First-principles data

1. antimony/InAlP2(001) interface: r2SCAN meta-GGA interface energy 0.628 J/m²
2. tin dioxide (110) [P4_2/mnm] with a dicobalt silicide (101) [Pnma] overlayer: r2SCAN+rVV10 shortest distance across 1.81 Å, interface dipole -1.20 eV
3. indium phosphide/AlAs1−xSbx (x = 0.5) interface, strained to InP (001): HSE06 + spin-orbit coupling electron barrier from the first layer into the second 0.622 eV, hole barrier from the first layer into the second -0.440 eV, computed first layer's gap 1.38 eV, computed second layer's gap 1.57 eV
4. (1 1 0)-oriented BeGa2SnP4 surface (space group I-42m): r2SCAN meta-GGA surface energy 1.0 J/m²
5. platinum manganese (101) [P4/mmm] with a rhenium(0001) [P6_3/mmc] overlayer: r2SCAN+rVV10 work of separation 4.64 J/m², shortest distance across 2.79 Å, contact potential 0.0806 eV
6. TaB2 on CdSe(0001): r2SCAN with HSE06 band edges (remark: this method failed a lab check: a barrier's change between two contacts on one III–V crystal; this method failed a lab check: a barrier's change between two nitrides or other such compounds on Si or Ge) electron barrier -0.447 eV, hole barrier 1.86 eV
7. cobalt(10-11) [P6_3/mmc]/calcium oxide (100) [Fm-3m] interface: r2SCAN+rVV10 with HSE06 band edges (remark: this method failed a lab check: a barrier's change between two metals on one substrate) electron barrier 2.45 eV, hole barrier 2.86 eV
8. Pm-3m Ti3AlC(100) on Fm-3m Cu(100): r2SCAN+rVV10 work of separation 3.40 J/m², shortest distance across 2.07 Å, contact potential -0.121 eV